First-principles data

Q: What does DFT (r2SCAN) give for Cu2ZnS3 (space group P63/mmc)?
A: The density ρ is 4.54 g/cm³, the energy relative to the most stable decomposition products is 195 meV/atom, the cohesive energy (E_coh) is 3.35 eV atom⁻¹ and the total DOS at the Fermi energy is 0.16 per eV per atom.

Task: estimate the r2SCAN+rVV10 result for trigonal AlMgTe2Br (space group P3m1).
Answer: density ρ 4.31 g/cm³, energy relative to the most stable decomposition products 51 meV/atom and cohesive energy (E_coh) 3.35 eV atom⁻¹

Task: estimate the r2SCAN+rVV10 result for tetragonal Sn2BiSe3Br (space group P4/mmm).
Answer: density ρ 6.17 g/cm³, cohesive energy (E_coh) 3.11 eV atom⁻¹ and total DOS at the Fermi energy 0.092 per eV per atom

Q: What does DFT (r2SCAN) give for tetragonal FeLaPO (space group P4/nmm)?
A: The density ρ is 5.83 g/cm³, the energy relative to the most stable decomposition products is -83 meV/atom and the cohesive energy (E_coh) is 5.78 eV atom⁻¹.

Q: What does DFT (r2SCAN) give for cubic ZnHg (space group P213)?
A: The density ρ is 11.49 g/cm³, the cohesive energy (E_coh) is 0.80 eV atom⁻¹ and the total DOS at the Fermi energy is 0.193 per eV per atom.

Task: estimate the DFT (r2SCAN) result for orthorhombic Pd2RhTh (space group Cmcm).
Answer: density ρ 12.66 g/cm³, energy relative to the most stable decomposition products 34 meV/atom, cohesive energy (E_coh) 5.79 eV atom⁻¹ and total DOS at the Fermi energy 0.61 per eV per atom

Q: What does DFT (r2SCAN) give for tetragonal Sn4Ca (space group I4/m)?
A: The density ρ is 6.19 g/cm³, the energy relative to the most stable decomposition products is 142 meV/atom, the cohesive energy (E_coh) is 3.21 eV atom⁻¹ and the total DOS at the Fermi energy is 0.44 per eV per atom.

Task: estimate the DFT (r2SCAN) result for orthorhombic SnMoTi (space group Cmcm).
Answer: density ρ 8.28 g/cm³, cohesive energy (E_coh) 4.66 eV atom⁻¹ and total DOS at the Fermi energy 0.432 per eV per atom